Computed values

1. Mo4O15Y2 [P21/c], electrons: HSE06 + SOC Seebeck coefficient at 300 K (doping 1e+21 per cm³) -57 μV/K
2. SrPd3O4 [Pm-3n], holes: HSE06 + SOC Seebeck coefficient at 300 K (doping 1e+18 per cm³) 444 μV/K, Seebeck coefficient at 300 K (doping 1e+19 per cm³) 321 μV/K, Seebeck coefficient at 300 K (doping 1e+20 per cm³) 174 μV/K, Seebeck coefficient at 300 K (doping 1e+21 per cm³) 109 μV/K
3. O12S3Y2 [R-3c], electrons: HSE06 + SOC (remark: The electrons are so heavy that they may hop rather than move in bands, which the calculation assumes) Seebeck coefficient at 300 K (doping 1e+18 per cm³) -659 μV/K, Seebeck coefficient at 300 K (doping 1e+19 per cm³) -462 μV/K, Seebeck coefficient at 300 K (doping 1e+20 per cm³) -273 μV/K
4. 2H epsilon-GaSe, holes: r²SCAN + SOC Seebeck coefficient at 300 K (doping 1e+21 per cm³) 27 μV/K
5. C11H8Cl2N2OZn [C2/c], electrons: r²SCAN + SOC (remark: The electrons are so heavy that they may hop rather than move in bands, which the calculation assumes) Seebeck coefficient at 300 K (doping 1e+21 per cm³) -93 μV/K
6. Cl5Pa [C2/c], holes: r²SCAN + SOC Seebeck coefficient at 300 K (doping 1e+21 per cm³) 102 μV/K
7. 33R-CSi, holes: r²SCAN + SOC Seebeck coefficient at 300 K (doping 1e+20 per cm³) 217 μV/K, Seebeck coefficient at 300 K (doping 1e+21 per cm³) 70 μV/K
8. Ca5FP3 [P63/mcm], electrons: HSE06 + SOC Seebeck coefficient at 300 K (doping 1e+18 per cm³) -584 μV/K, Seebeck coefficient at 300 K (doping 1e+19 per cm³) -389 μV/K, Seebeck coefficient at 300 K (doping 1e+20 per cm³) -212 μV/K, Seebeck coefficient at 300 K (doping 1e+21 per cm³) -68 μV/K
9. Zn5Se4S [P3m1], electrons: HSE06 + SOC Seebeck coefficient at 300 K (doping 1e+18 per cm³) -256 μV/K, Seebeck coefficient at 300 K (doping 1e+19 per cm³) -93 μV/K, Seebeck coefficient at 300 K (doping 1e+20 per cm³) -26 μV/K
10. HgCd4Te5 [R3m], holes: HSE06 + SOC Seebeck coefficient at 300 K (doping 1e+21 per cm³) 25 μV/K
11. AlMo2O8Tl [P-3m1], holes: HSE06 + SOC Seebeck coefficient at 300 K (doping 1e+18 per cm³) 694 μV/K, Seebeck coefficient at 300 K (doping 1e+19 per cm³) 496 μV/K, Seebeck coefficient at 300 K (doping 1e+20 per cm³) 302 μV/K, Seebeck coefficient at 300 K (doping 1e+21 per cm³) 129 μV/K
12. C2H3KN8O2 [P-1], electrons: r²SCAN + SOC Seebeck coefficient at 300 K (doping 1e+21 per cm³) -77 μV/K
13. AsBi3S6 [P21/m], electrons: HSE06 + SOC Seebeck coefficient at 300 K (doping 1e+21 per cm³) -17 μV/K
14. LaNb3O9 [P21/m], holes: HSE06 + SOC (remark: The holes are so heavy that they may hop rather than move in bands, which the calculation assumes) Seebeck coefficient at 300 K (doping 1e+21 per cm³) 195 μV/K
15. AlRb6Sb3 [P21/m], holes: HSE06 + SOC Seebeck coefficient at 300 K (doping 1e+21 per cm³) 15 μV/K
16. AuCoS2 [P63/mmc], holes: r²SCAN + SOC (remark: The undoped crystal's own electrons and holes change the coefficient by 10 μV/K or more up to 10¹⁹ per cm³ at 600 K and up to 10²⁰ at 900 K, and the second set's often at heavier doping and lower temperature too. Those values, of which some even have their sign reversed, hang on the gap, and on giving electrons and holes the same relaxation time. r2SCAN usually makes a gap too narrow. HSE06 gives these bands a gap of 1.17 eV) Seebeck coefficient at 300 K (doping 1e+21 per cm³) 54 μV/K
17. GeO6Se2 [P21/c], holes: HSE06 + SOC (remark: The holes are so heavy that they may hop rather than move in bands, which the calculation assumes) Seebeck coefficient at 300 K (doping 1e+18 per cm³) 749 μV/K, Seebeck coefficient at 300 K (doping 1e+19 per cm³) 551 μV/K, Seebeck coefficient at 300 K (doping 1e+20 per cm³) 354 μV/K, Seebeck coefficient at 300 K (doping 1e+21 per cm³) 168 μV/K
18. orthorhombic PSi [Cmc21], holes: r²SCAN + SOC Seebeck coefficient at 300 K (doping 1e+21 per cm³) 54 μV/K
19. TlHg5Cl11 [C2/m], electrons: HSE06 + SOC Seebeck coefficient at 300 K (doping 1e+21 per cm³) -21 μV/K
20. HfP2 [Pnma], holes: r²SCAN + SOC (remark: The undoped crystal's own electrons and holes change the coefficient by 10 μV/K or more up to 10²¹ per cm³ at 300 K, up to 10²¹ at 600 K and up to 10²¹ at 900 K, and the second set's often at heavier doping and lower temperature too. Those values, of which some even have their sign reversed, hang on the overlap, and on giving electrons and holes the same relaxation time. r2SCAN can close a real gap. HSE06 gives these bands no gap) Seebeck coefficient at 300 K (doping 1e+18 per cm³) 1 μV/K, Seebeck coefficient at 300 K (doping 1e+19 per cm³) 1 μV/K, Seebeck coefficient at 300 K (doping 1e+20 per cm³) 1 μV/K, Seebeck coefficient at 300 K (doping 1e+21 per cm³) -1 μV/K
21. CaS3O10 [P21/c], electrons: r²SCAN + SOC Seebeck coefficient at 300 K (doping 1e+21 per cm³) -5 μV/K
22. GaIY [P-3m1], holes: r²SCAN + SOC (remark: The undoped crystal's own electrons and holes change the coefficient by 10 μV/K or more up to 10²¹ per cm³ at 300 K, up to 10²¹ at 600 K and up to 10²¹ at 900 K, and the second set's often at heavier doping and lower temperature too. Those values, of which some even have their sign reversed, hang on the overlap, and on giving electrons and holes the same relaxation time. r2SCAN can close a real gap. HSE06 gives these bands no gap) Seebeck coefficient at 300 K (doping 1e+21 per cm³) 9 μV/K
23. B4MgOs3 [Cmcm], electrons: HSE06 + SOC Seebeck coefficient at 300 K (doping 1e+18 per cm³) 0 μV/K, Seebeck coefficient at 300 K (doping 1e+19 per cm³) 0 μV/K, Seebeck coefficient at 300 K (doping 1e+21 per cm³) 3 μV/K
24. BiLuO3 [R3c], holes: HSE06 + SOC Seebeck coefficient at 300 K (doping 1e+18 per cm³) 756 μV/K, Seebeck coefficient at 300 K (doping 1e+19 per cm³) 558 μV/K, Seebeck coefficient at 300 K (doping 1e+20 per cm³) 360 μV/K, Seebeck coefficient at 300 K (doping 1e+21 per cm³) 170 μV/K